Relaxed structures from a DFT study of a Si dangling bond (backed by one Ge, one O and one Si) near the interface of HfO2/SiO2 on Si0.5Ge0.5(001) strained to Si

They can include metastable forms and reference structures, such as a clean host or a free molecule. Learned potentials proposed many of the starting structures, and made any amorphous part.

A reaction's end (Ge40H6Hf33NO130Si82, net moment 1 μB), relaxed in r2SCAN:
292
Lattice="10.8885 0 0 0 10.8885 0 1.0953 -0.3708 38.3968" pbc="T T T"
O 2.867 2.739 -0.002
O 8.335 8.114 0.047
Si 4.053 3.854 0.171
Si 9.481 9.265 0.151
Si 4.057 9.43 0.238
Si 1.615 1.733 0.277
Si 1.992 7.05 0.255
Si 7.504 1.803 0.44
Si 9.138 3.611 0.444
Si 7.233 6.962 0.356
Si 0.224 8.103 1.45
Si 2.852 0.085 1.502
Ge 5.625 8.22 1.541
Si 8.499 0.038 1.579
Si 5.665 2.745 1.553
Si 3.049 5.482 1.586
Ge 0.094 2.791 1.682
Si 8.329 5.405 1.689
Si 4.273 1.376 2.918
Si 9.783 6.785 2.945
Ge 1.561 9.513 2.897
Ge 1.574 4.19 2.986
Ge 4.342 6.834 3.038
Ge 7.04 9.597 2.952
Ge 9.774 1.313 3.117
Ge 6.949 4.085 3.075
Si 5.604 0.018 4.347
Si 2.937 2.74 4.312
Si 8.408 8.165 4.303
Si 8.379 2.729 4.425
Si 0.191 5.483 4.414
Si 2.946 8.218 4.361
Ge 5.658 5.482 4.51
Ge 0.279 10.837 4.465
Ge 1.639 1.41 5.818
Ge 6.998 1.351 5.766
Ge 4.208 4.087 5.807
Si 9.742 4.092 5.798
Ge 1.594 6.838 5.762
Ge 7.091 6.876 5.839
Si 4.294 9.548 5.78
Ge 9.695 9.498 5.801
Si 2.982 0.014 7.198
Si 8.371 0.019 7.182
Ge 5.635 2.732 7.188
Si 11.074 2.729 7.197
Si 8.42 5.444 7.205
Si 2.923 5.5 7.205
Ge 0.208 8.154 7.215
Si 5.632 8.198 7.201
Ge 4.29 1.381 8.642
Si 9.71 1.365 8.574
Ge 1.574 4.113 8.579
Ge 7.017 4.111 8.602
Si 4.293 6.82 8.593
Ge 7.036 9.545 8.595
Ge 1.597 9.553 8.594
Ge 9.717 6.807 8.653
Si 11.014 -0.038 9.941
Ge 5.698 0.032 10.05
Si 8.353 2.695 9.969
Si 2.968 2.812 9.995
Si 5.617 5.45 9.99
Si 2.973 8.185 9.976
Si 8.378 8.2 10.031
Ge 11.103 5.444 10.061
Ge 1.572 1.339 11.203
Ge 9.631 4.075 11.396
Ge 6.992 6.811 11.393
Ge 1.611 6.873 11.427
Ge 4.319 9.526 11.426
Si 9.691 9.555 11.441
Ge 7.057 1.398 11.521
Si 4.328 4.118 11.45
Ge 11.024 2.581 12.637
Si 2.945 0.1 12.653
Si 3.009 5.526 12.796
Si 8.317 5.461 12.818
Si 11.061 8.212 12.799
Si 8.357 -0.065 12.919
Si 5.629 2.76 12.896
Ge 5.687 8.183 12.914
Ge 1.579 4.008 13.881
Ge 1.622 9.635 14.043
Si 4.242 1.342 14.18
Si 9.671 6.864 14.16
Ge 9.743 1.29 14.258
Ge 6.978 4.14 14.333
Ge 4.212 6.903 14.379
Ge 7.047 9.538 14.489
Si 10.873 5.147 15.12
Si 2.618 2.527 15.361
Si 0.541 0.211 15.518
Si 8.728 2.997 15.491
Si 3.284 8.838 15.525
Si 5.056 10.459 15.509
Si 5.835 5.784 15.662
Si 8.244 7.844 15.779
O 1.545 1.435 15.941
O 9.888 4.117 15.955
H 1.556 6.809 15.978
O 7.039 6.795 16.114
N 1.188 5.934 16.355
H 1.991 5.318 16.504
O 2.985 3.4 16.712
O 8.215 2.243 16.849
H 5.315 0.034 16.905
O 11.207 10.299 16.944
O 2.454 8.646 16.993
O 5.108 5.416 17.082
H 0.77 6.146 17.264
O 8.935 8.062 17.274
Si 1.29 9.384 17.878
O 6.484 3.551 18.247
Si 7.874 2.728 18.349
Si 2.599 3.35 18.289
O 10.117 5.923 18.335
O 1.083 3.98 18.443
Si 5.322 4.646 18.475
Si 9.787 7.515 18.542
O 11.237 8.24 18.545
O 2.691 1.856 18.855
O 9.23 3.496 18.857
O 3.834 4.176 18.969
Si 10.515 4.486 19.029
O 1.988 10.233 19.063
O 7.482 1.501 19.297
O 5.942 5.574 19.648
Si 2.097 0.75 19.866
O 9.012 7.735 19.969
O 0.603 1.288 20.233
O 6.698 10.074 20.319
Si 7.564 0.549 20.589
O 10.743 4.757 20.587
O 9.162 0.263 20.766
O 2.975 0.602 21.206
Si 6.407 5.192 21.157
Si 10.419 1.038 21.394
O 7.852 4.531 21.413
Si 9.219 7.995 21.568
Hf 6.024 8.809 21.654
O 5.309 4.155 21.787
O 6.415 6.669 21.85
O 10.4 8.951 21.907
O 7.111 1.214 21.981
O 3.282 5.761 21.999
O 10.058 2.421 22.235
Hf 9.727 4.462 22.196
O 4.173 8.235 22.205
O 9.341 6.585 22.417
O 7.886 8.584 22.396
O 2.874 3.148 22.51
Si 3.912 4.37 22.538
O 1.577 7.697 22.484
O 11.066 0.28 22.674
Si 3.043 7.19 22.705
O 5.415 10.287 22.913
Hf 3.179 1.04 23.129
O 11.316 4.817 23.489
Hf 0.72 9.234 23.458
O 2.609 9.959 23.616
Hf 7.607 6.652 23.681
Hf 6.608 0.857 23.873
O 4.932 1.965 23.92
O 1.616 1.812 24.07
O 3.863 4.609 24.192
O 6.498 5.019 24.153
Hf 10.464 1.537 24.304
O 8.438 1.991 24.339
O 8.886 4.872 24.288
O 3.376 7.217 24.379
O 5.906 7.628 24.377
Hf 1.87 3.829 24.517
Hf 4.463 9.205 24.467
O 11.493 7.831 24.994
Hf 10.459 6.038 25.078
O 8.763 7.461 25.128
O 10.663 10.598 25.07
O 6.25 10.155 25.226
Hf 5.068 5.93 25.322
O 3.744 0.337 25.387
Hf 7.526 3.611 25.352
O 11.028 3.073 25.598
O 1.409 5.483 25.806
O 6.611 1.677 25.88
Hf 4.571 2.2 26.061
O 2.746 3.009 26.236
O 5.613 4.015 26.261
Hf 2.186 7.32 26.349
O 3.746 8.776 26.366
O 6.732 6.271 26.654
O 3.789 6.028 26.843
O 9.82 5.997 26.948
O 8.63 9.773 26.86
Hf 6.844 -0.244 27.097
Hf 8.328 7.59 27.127
Hf 10.549 10.418 27.131
O 1.484 0.774 27.179
O 8.026 3.76 27.239
O 1.31 9.119 27.204
Hf 3.047 10.474 27.245
O 9.953 1.452 27.367
Hf 0.97 2.713 27.502
O 4.723 0.884 27.683
O 6.524 8.813 27.889
Hf 6.542 4.917 28.23
O 1.978 6.907 28.407
O 10.002 7.949 28.357
O 7.297 1.135 28.523
O 10.42 3.915 28.535
Hf 8.908 2.495 28.715
O 2.274 3.793 28.653
O 4.939 3.665 28.782
Hf 3.41 5.473 28.831
O 8.052 6.177 28.883
Hf 9.985 5.854 29.093
O 5.258 6.386 29.18
O 2.799 9.726 29.203
O 10.652 10.336 29.209
Hf 0.864 8.512 29.318
Hf 5.633 1.882 29.544
O 0.959 1.868 29.674
O 7.333 3.473 29.737
Hf 5.8 8.326 29.726
O 5.447 10.485 29.99
O 3.763 1.507 30.224
O 11.102 6.934 30.446
Hf 2.391 2.969 30.536
O 9.313 1.882 30.604
O 2.943 5.111 30.714
O 7.416 8.202 30.701
Hf 10.934 0.491 30.922
Hf 3.644 10.364 30.855
O 9.571 4.671 31.065
O 4.434 8.469 31.215
O 0.946 9.361 31.223
O 5.882 2.511 31.569
Hf 7.963 3.246 31.734
O 1.98 0.858 31.929
O 1.087 3.688 31.98
Si 10.608 4.503 32.285
Si 7.744 8.401 32.272
O 3.532 3.378 32.404
O 7.107 4.93 32.407
O 9.205 7.838 32.534
Hf 11.197 7.868 32.486
O 9.912 0.095 32.607
O 2.426 7.211 32.591
O 7.496 9.95 32.639
Si 4.864 2.601 32.849
Hf 2.546 5.183 32.798
O 7.833 1.701 32.952
O 11.267 5.811 32.954
O 3.243 9.836 33.022
O 6.531 7.59 33.086
O 4.296 1.112 33.204
Si 8.438 0.244 33.253
Si 2.781 0.475 33.32
O 4.756 5.942 33.272
Hf 4.088 7.95 33.295
O 9.787 3.579 33.376
Si 6.407 5.937 33.426
O 5.472 3.319 34.179
O 11.225 8.723 34.269
O 1.956 0.775 34.635
O 2.473 5.197 34.754
O 7.217 5.839 34.837
O 8.292 0.064 34.874
Si 10.011 3.43 35.045
O 3.448 7.613 35.145
O 11.537 2.875 35.382
O 3.515 2.541 35.646
O 8.809 2.51 35.572
O 9.678 4.916 35.568
O 9.29 7.467 35.572
Si 5.143 2.797 35.711
Si 10.787 8.139 35.705
O 6.221 1.562 35.836
Si 1.987 1.952 35.765
Si 8.526 6.054 35.794
Si 2.474 6.449 35.778
Si 7.834 1.24 35.886
O 11.853 6.973 36.052
O 10.855 9.215 36.948
O 5.48 3.794 36.957
O 1.902 1.251 37.22
O 2.9 5.882 37.238
O 7.927 5.954 37.297
O 8.172 0.782 37.384
H 5.758 9.609 37.391
H 10.703 3.654 37.504
O 4.035 7.938 38.208

A reaction's end (Ge40H6Hf33NO130Si82, net moment 1 μB), relaxed in r2SCAN:
292
Lattice="10.8885 0 0 0 10.8885 0 1.0953 -0.3708 38.3968" pbc="T T T"
O 2.855 2.74 0.006
O 8.32 8.117 0.055
Si 9.468 9.265 0.143
Si 4.041 3.854 0.165
Si 1.976 7.047 0.244
Si 4.043 9.429 0.23
Si 1.602 1.732 0.271
Si 7.22 6.96 0.349
Si 7.491 1.802 0.431
Si 9.125 3.611 0.439
Si 0.209 8.102 1.442
Si 2.839 0.084 1.498
Si 5.652 2.745 1.547
Ge 5.608 8.217 1.533
Si 8.482 0.037 1.573
Si 3.031 5.481 1.579
Ge 0.079 2.788 1.678
Si 8.315 5.404 1.685
Si 4.26 1.375 2.911
Si 9.768 6.784 2.939
Ge 1.545 9.511 2.889
Ge 7.021 9.595 2.944
Ge 1.558 4.189 2.978
Ge 4.322 6.832 3.029
Ge 9.756 1.312 3.111
Ge 6.934 4.084 3.07
Si 5.591 0.019 4.346
Si 2.92 2.737 4.307
Si 8.389 8.164 4.3
Si 8.363 2.727 4.425
Si 0.177 5.482 4.409
Si 2.927 8.215 4.359
Ge 5.639 5.481 4.503
Ge 0.262 10.835 4.459
Ge 6.986 1.347 5.766
Ge 1.619 1.408 5.809
Ge 4.198 4.079 5.8
Si 9.73 4.093 5.79
Ge 1.578 6.834 5.76
Ge 7.07 6.874 5.83
Si 4.277 9.547 5.772
Ge 9.682 9.493 5.794
Si 2.958 0.013 7.192
Si 8.363 0.016 7.189
Ge 5.623 2.727 7.194
Si 11.058 2.728 7.195
Si 8.402 5.446 7.196
Si 2.911 5.492 7.202
Si 5.619 8.204 7.198
Ge 11.08 8.151 7.219
Ge 4.282 1.357 8.633
Si 9.702 1.362 8.581
Ge 1.561 4.107 8.574
Ge 7.023 4.099 8.594
Si 4.283 6.815 8.58
Ge 7.027 9.543 8.6
Ge 1.577 9.552 8.597
Ge 9.701 6.799 8.65
Si 11.016 -0.026 9.967
Si 8.32 2.67 9.997
Si 2.96 2.795 9.989
Si 5.625 5.452 9.971
Si 2.95 8.171 9.978
Ge 5.714 0.058 10.083
Ge 11.092 5.439 10.069
Si 8.365 8.197 10.054
Ge 1.578 1.338 11.235
Ge 9.637 4.049 11.393
Si 4.302 4.145 11.395
Ge 6.992 6.788 11.399
Ge 1.576 6.881 11.434
Ge 4.326 9.501 11.399
Si 9.675 9.568 11.457
Ge 6.945 1.5 11.591
Si 2.949 0.05 12.663
Ge 11.048 2.592 12.683
Si 2.975 5.511 12.79
Si 8.348 5.457 12.828
Si 11.038 8.205 12.838
Si 8.302 -0.01 12.912
Ge 5.681 8.151 12.916
Si 5.372 3.009 13.22
Ge 1.59 4.01 13.934
H 4.403 3.9 14.09
Ge 1.642 9.584 14.069
Si 4.239 1.22 14.231
Si 9.72 6.793 14.201
Ge 9.758 1.258 14.259
Ge 7.098 4.148 14.392
Ge 4.224 6.833 14.364
Ge 7.061 9.509 14.464
Si 11.031 5.208 15.312
Si 2.626 2.469 15.385
Si 0.551 0.171 15.538
Si 8.83 2.99 15.538
Si 3.287 8.737 15.555
Si 5.085 10.362 15.553
Si 5.89 5.776 15.679
Si 8.277 7.835 15.789
O 1.5 1.426 15.97
O 9.974 4.095 15.988
O 7.024 6.858 16.149
N 1.282 6.014 16.292
H 2.172 5.564 16.449
O 3.053 3.314 16.72
H 5.339 -0.045 16.942
O 8.27 2.22 16.867
O 11.222 10.247 16.952
O 5.124 5.413 17.076
H 1.064 6.629 17.058
O 2.544 8.698 17.052
O 8.977 8.077 17.269
Si 1.32 9.363 17.904
O 6.534 3.57 18.218
Si 2.626 3.331 18.284
O 10.073 5.898 18.323
Si 7.911 2.729 18.358
O 1.114 3.934 18.465
Si 5.346 4.636 18.466
Si 9.819 7.488 18.532
O 11.281 8.195 18.547
O 2.729 1.837 18.87
O 9.271 3.47 18.88
O 3.868 4.155 18.963
Si 10.552 4.487 19
O 1.966 10.227 19.106
O 7.473 1.514 19.305
O 5.958 5.567 19.643
Si 2.108 0.754 19.881
O 9.041 7.744 19.958
O 0.621 1.314 20.245
O 6.71 10.081 20.319
Si 7.574 0.557 20.589
O 10.769 4.78 20.567
O 9.174 0.28 20.759
O 2.983 0.6 21.224
Si 6.417 5.194 21.152
Si 10.429 1.055 21.393
O 7.864 4.544 21.42
Si 9.235 8.002 21.556
Hf 6.035 8.814 21.649
O 5.32 4.159 21.789
O 6.417 6.673 21.845
O 10.407 8.965 21.907
O 7.124 1.216 21.987
O 3.293 5.768 22
O 10.066 2.435 22.24
Hf 9.754 4.481 22.166
O 4.182 8.245 22.217
O 9.359 6.595 22.414
O 7.896 8.583 22.384
O 2.881 3.155 22.515
Si 3.922 4.376 22.537
O 1.584 7.705 22.485
O 11.07 0.292 22.674
Si 3.049 7.196 22.705
O 5.429 10.29 22.913
Hf 3.185 1.048 23.138
O 11.327 4.829 23.485
Hf 0.726 9.244 23.455
O 2.616 9.966 23.625
Hf 7.618 6.65 23.666
Hf 6.615 0.861 23.874
O 4.942 1.974 23.923
O 1.62 1.822 24.074
O 3.872 4.615 24.192
O 6.505 5.023 24.153
Hf 10.467 1.549 24.297
O 8.442 1.995 24.343
O 8.895 4.879 24.285
O 3.382 7.22 24.38
O 5.916 7.63 24.373
Hf 1.878 3.839 24.512
Hf 4.473 9.205 24.459
O 11.497 7.839 24.992
Hf 10.464 6.045 25.07
O 8.765 7.465 25.122
O 10.666 10.609 25.067
O 6.254 10.159 25.227
Hf 7.538 3.62 25.345
Hf 5.076 5.938 25.318
O 3.75 0.35 25.388
O 11.031 3.085 25.595
O 1.414 5.492 25.805
O 6.617 1.681 25.885
Hf 4.579 2.211 26.061
O 2.752 3.018 26.235
O 5.623 4.024 26.263
Hf 2.191 7.328 26.342
O 3.751 8.784 26.362
O 6.735 6.281 26.656
O 3.795 6.036 26.841
O 9.822 6.004 26.943
O 8.635 9.778 26.858
Hf 6.85 -0.238 27.093
Hf 8.332 7.595 27.118
Hf 10.555 10.426 27.122
O 1.488 0.782 27.178
O 8.031 3.766 27.238
O 1.314 9.127 27.201
Hf 3.053 10.483 27.236
O 9.957 1.459 27.364
Hf 0.972 2.722 27.491
O 4.726 0.893 27.685
O 6.528 8.821 27.889
Hf 6.543 4.921 28.223
O 1.979 6.913 28.404
O 10.006 7.953 28.354
O 7.301 1.139 28.526
O 10.424 3.92 28.534
Hf 8.91 2.502 28.709
O 2.274 3.799 28.651
O 4.939 3.669 28.779
Hf 3.411 5.48 28.823
O 8.055 6.179 28.881
Hf 9.987 5.861 29.084
O 5.258 6.391 29.179
O 2.803 9.729 29.197
O 10.654 10.341 29.205
Hf 0.866 8.518 29.31
Hf 5.633 1.886 29.537
O 0.96 1.873 29.675
O 7.332 3.475 29.735
Hf 5.8 8.33 29.719
O 5.446 10.488 29.99
O 3.764 1.511 30.226
O 11.102 6.942 30.446
Hf 2.392 2.974 30.529
O 9.313 1.888 30.603
O 2.944 5.117 30.711
O 7.416 8.204 30.698
Hf 3.643 10.367 30.849
Hf 10.934 0.496 30.915
O 9.568 4.673 31.065
O 4.435 8.472 31.215
O 0.949 9.366 31.219
O 5.882 2.513 31.569
Hf 7.962 3.248 31.725
O 1.98 0.861 31.929
O 1.088 3.694 31.976
Si 10.608 4.507 32.282
Si 7.742 8.406 32.268
O 3.531 3.383 32.401
O 7.107 4.932 32.405
O 9.203 7.844 32.535
Hf 11.195 7.872 32.474
O 9.912 0.097 32.604
O 2.424 7.217 32.588
O 7.493 9.954 32.635
Si 4.863 2.606 32.844
Hf 2.544 5.188 32.786
O 7.834 1.707 32.953
O 11.264 5.816 32.951
O 3.246 9.841 33.024
O 6.53 7.593 33.084
Si 8.438 0.248 33.246
O 4.294 1.12 33.212
Si 2.781 0.478 33.317
O 4.755 5.946 33.268
Hf 4.087 7.954 33.286
O 9.791 3.581 33.376
Si 6.404 5.94 33.419
O 5.468 3.325 34.178
O 11.224 8.723 34.265
O 1.953 0.777 34.633
O 2.469 5.197 34.747
O 7.213 5.841 34.834
O 8.29 0.066 34.869
Si 10.009 3.432 35.04
O 3.447 7.614 35.143
O 11.533 2.877 35.387
O 8.809 2.513 35.575
O 9.675 4.916 35.57
O 9.286 7.467 35.574
O 3.511 2.542 35.653
Si 5.138 2.799 35.704
Si 10.785 8.138 35.696
O 6.218 1.567 35.834
Si 1.983 1.953 35.76
Si 8.521 6.054 35.787
Si 2.471 6.451 35.767
Si 7.831 1.243 35.876
O 11.852 6.977 36.055
O 10.844 9.214 36.945
O 5.472 3.794 36.956
O 1.894 1.249 37.217
O 2.894 5.879 37.23
O 7.919 5.952 37.292
O 8.163 0.781 37.378
H 5.743 9.608 37.384
H 10.692 3.659 37.502
O 4.017 7.939 38.209

A reaction's end (Ge40H6Hf33NO130Si82, net moment 1 μB), relaxed in r2SCAN:
292
Lattice="10.8885 0 0 0 10.8885 0 1.0953 -0.3708 38.3968" pbc="T T T"
O 2.846 2.74 0.014
O 8.31 8.118 0.058
Si 9.463 9.262 0.139
Si 4.036 3.851 0.164
Si 1.972 7.045 0.242
Si 4.037 9.431 0.233
Si 1.595 1.731 0.273
Si 7.213 6.958 0.346
Si 7.487 1.799 0.429
Si 9.12 3.61 0.439
Si 0.204 8.099 1.44
Si 2.832 0.085 1.5
Si 5.648 2.742 1.545
Ge 5.603 8.217 1.534
Si 8.48 0.036 1.572
Si 3.029 5.481 1.579
Ge 0.073 2.789 1.68
Si 8.308 5.403 1.684
Si 4.254 1.375 2.914
Si 9.761 6.784 2.94
Ge 1.54 9.509 2.889
Ge 7.017 9.596 2.945
Ge 1.553 4.191 2.982
Ge 4.318 6.834 3.033
Ge 9.751 1.311 3.113
Ge 6.929 4.082 3.069
Si 5.585 0.019 4.348
Si 2.917 2.74 4.309
Si 8.386 8.165 4.299
Si 8.358 2.728 4.423
Si 0.171 5.486 4.412
Si 2.923 8.218 4.36
Ge 5.635 5.479 4.501
Ge 0.258 10.833 4.456
Ge 1.615 1.407 5.808
Ge 6.979 1.352 5.767
Ge 4.19 4.086 5.805
Si 9.722 4.093 5.794
Ge 1.571 6.843 5.765
Ge 7.068 6.872 5.829
Si 4.273 9.548 5.779
Ge 9.675 9.498 5.796
Si 2.955 0.019 7.196
Si 8.355 0.02 7.179
Ge 5.62 2.736 7.19
Si 11.059 2.73 7.19
Si 8.397 5.447 7.201
Si 2.901 5.498 7.2
Si 5.618 8.195 7.194
Ge 11.076 8.162 7.22
Ge 4.27 1.382 8.636
Si 9.699 1.364 8.573
Ge 1.554 4.112 8.578
Ge 7.001 4.114 8.609
Si 4.275 6.815 8.585
Ge 7.024 9.539 8.591
Ge 1.57 9.565 8.608
Ge 9.701 6.802 8.652
Ge 5.683 0.031 10.038
Si 11.007 -0.01 9.973
Si 8.352 2.705 9.978
Si 2.948 2.811 9.997
Si 5.598 5.456 9.998
Si 2.95 8.177 9.975
Si 8.361 8.193 10.037
Ge 11.084 5.44 10.067
Ge 1.551 1.381 11.248
Ge 9.63 4.073 11.425
Ge 6.978 6.804 11.399
Ge 1.596 6.862 11.429
Ge 4.306 9.521 11.406
Si 9.691 9.538 11.444
Ge 7.042 1.4 11.5
Si 4.297 4.123 11.451
Si 2.929 0.086 12.644
Ge 11.06 2.659 12.728
Si 2.979 5.525 12.826
Si 8.304 5.463 12.839
Si 11.062 8.19 12.812
Si 8.345 -0.05 12.903
Si 5.626 2.757 12.877
Ge 5.679 8.183 12.906
Ge 1.623 9.614 14.045
Si 4.252 1.315 14.146
Ge 1.565 4.105 14.053
Ge 9.754 1.278 14.245
Si 9.704 6.822 14.177
Ge 6.957 4.118 14.338
Ge 4.22 6.889 14.372
Ge 7.044 9.532 14.473
Si 2.662 2.516 15.369
Si 10.884 5.225 15.396
Si 0.558 0.206 15.518
Si 8.688 2.937 15.491
Si 3.28 8.797 15.524
Si 5.066 10.447 15.509
Si 5.846 5.793 15.665
Si 8.274 7.846 15.764
O 1.574 1.421 15.915
O 9.791 4.084 15.92
O 7.057 6.807 16.094
O 3.146 3.284 16.719
O 8.213 2.153 16.843
H 5.298 0.035 16.906
O 11.244 10.302 16.943
O 2.535 8.695 17.019
O 5.115 5.492 17.094
O 8.977 8.081 17.24
Si 1.328 9.391 17.882
O 6.525 3.587 18.104
Si 7.901 2.751 18.317
Si 2.645 3.355 18.26
O 10.151 5.924 18.253
O 1.127 3.968 18.365
Si 5.351 4.639 18.44
Si 9.851 7.502 18.494
O 11.275 8.268 18.557
O 9.272 3.514 18.768
H 5.474 8.195 18.803
O 2.73 1.875 18.88
Si 10.568 4.504 18.945
O 3.869 4.191 18.953
O 2.052 10.242 19.059
O 7.463 1.619 19.35
H 4.137 8.935 19.388
O 5.986 5.527 19.632
N 4.853 8.241 19.607
H 4.391 7.338 19.673
Si 2.131 0.766 19.877
O 9.05 7.715 19.913
O 0.633 1.29 20.228
O 6.721 10.174 20.316
O 10.762 4.75 20.518
Si 7.582 0.623 20.609
O 9.18 0.323 20.733
O 3.003 0.58 21.21
Si 6.41 5.165 21.161
Si 10.441 1.063 21.387
O 7.863 4.527 21.415
Si 9.205 7.994 21.517
Hf 5.954 8.815 21.531
O 5.305 4.124 21.768
O 6.357 6.642 21.844
O 10.375 8.955 21.895
O 7.148 1.271 22.012
O 3.315 5.774 21.994
O 10.089 2.444 22.233
Hf 9.763 4.489 22.151
O 7.836 8.552 22.286
O 9.34 6.589 22.381
O 4.175 8.251 22.37
O 2.865 3.146 22.497
Si 3.915 4.358 22.531
O 1.578 7.691 22.479
O 11.061 0.282 22.663
Si 3.03 7.17 22.756
O 5.361 10.333 22.872
Hf 3.194 1.018 23.144
Hf 0.699 9.23 23.449
O 11.333 4.834 23.467
Hf 7.589 6.65 23.638
O 2.574 9.964 23.637
Hf 6.586 0.852 23.861
O 4.927 1.988 23.925
O 1.62 1.808 24.069
O 6.502 5.011 24.146
O 3.864 4.597 24.183
Hf 10.462 1.537 24.293
O 8.444 1.983 24.348
O 8.892 4.863 24.256
O 3.347 7.167 24.418
O 5.907 7.598 24.412
Hf 4.481 9.179 24.426
Hf 1.87 3.822 24.506
O 11.48 7.821 24.984
Hf 10.449 6.029 25.063
O 8.746 7.446 25.105
O 10.652 10.591 25.057
O 6.262 10.131 25.191
Hf 7.539 3.605 25.333
Hf 5.07 5.912 25.329
O 3.756 0.343 25.374
O 11.023 3.076 25.585
O 1.394 5.472 25.808
O 6.606 1.659 25.874
Hf 4.571 2.201 26.061
O 2.742 3.009 26.232
O 5.622 4.005 26.258
Hf 2.18 7.309 26.339
O 3.734 8.772 26.34
O 6.727 6.258 26.667
O 3.785 6.014 26.849
O 8.627 9.757 26.848
O 9.799 5.985 26.933
Hf 6.842 -0.254 27.067
Hf 8.319 7.575 27.105
Hf 10.546 10.41 27.112
O 1.48 0.767 27.164
O 8.023 3.743 27.232
O 1.301 9.109 27.194
Hf 3.046 10.464 27.216
O 9.952 1.444 27.354
Hf 0.966 2.708 27.484
O 4.719 0.87 27.679
O 6.511 8.81 27.878
Hf 6.537 4.899 28.226
O 9.998 7.931 28.345
O 1.972 6.896 28.407
O 7.294 1.114 28.512
O 10.414 3.902 28.528
Hf 8.901 2.48 28.699
O 2.265 3.784 28.651
O 4.932 3.644 28.774
Hf 3.403 5.465 28.825
O 8.048 6.158 28.885
Hf 9.978 5.845 29.077
O 5.252 6.373 29.183
O 2.797 9.713 29.182
O 10.643 10.324 29.199
Hf 0.857 8.502 29.301
Hf 5.626 1.857 29.531
O 0.953 1.855 29.671
O 7.325 3.451 29.73
Hf 5.792 8.318 29.71
O 5.435 10.475 29.993
O 3.754 1.494 30.224
O 11.089 6.929 30.443
Hf 2.385 2.957 30.527
O 9.304 1.867 30.597
O 2.935 5.1 30.713
O 7.408 8.2 30.69
Hf 3.625 10.349 30.839
Hf 10.924 0.48 30.907
O 9.562 4.653 31.063
O 4.424 8.455 31.207
O 0.95 9.352 31.21
O 5.875 2.493 31.567
Hf 7.954 3.23 31.718
O 1.972 0.848 31.928
O 1.081 3.677 31.977
Si 10.601 4.491 32.28
Si 7.736 8.394 32.26
O 3.525 3.367 32.402
O 7.101 4.914 32.403
O 9.196 7.832 32.529
Hf 11.189 7.858 32.464
O 9.907 0.08 32.601
O 2.416 7.201 32.585
O 7.486 9.94 32.639
Si 4.857 2.589 32.842
Hf 2.537 5.172 32.785
O 11.258 5.802 32.947
O 7.832 1.694 32.954
O 3.238 9.827 33.02
O 6.525 7.578 33.075
Si 8.434 0.234 33.245
O 4.288 1.107 33.219
Si 2.775 0.464 33.314
O 4.75 5.932 33.266
Hf 4.081 7.941 33.275
O 9.786 3.569 33.379
Si 6.399 5.926 33.414
O 5.463 3.311 34.177
O 11.219 8.708 34.259
O 1.95 0.765 34.634
O 2.463 5.187 34.749
O 7.209 5.832 34.831
O 8.288 0.055 34.87
Si 10.005 3.422 35.04
O 3.444 7.606 35.138
O 11.528 2.866 35.391
O 8.806 2.503 35.579
O 9.67 4.905 35.574
O 9.283 7.457 35.575
O 3.507 2.531 35.658
Si 5.134 2.788 35.702
Si 10.782 8.128 35.691
O 6.215 1.557 35.838
Si 1.978 1.942 35.759
Si 8.516 6.045 35.784
Si 2.469 6.444 35.763
Si 7.828 1.233 35.875
O 11.851 6.971 36.059
O 10.839 9.207 36.941
O 5.467 3.784 36.956
O 1.888 1.243 37.221
O 2.896 5.876 37.23
O 7.913 5.949 37.292
O 8.159 0.773 37.38
H 5.739 9.612 37.389
H 10.694 3.659 37.506
O 4.01 7.943 38.213
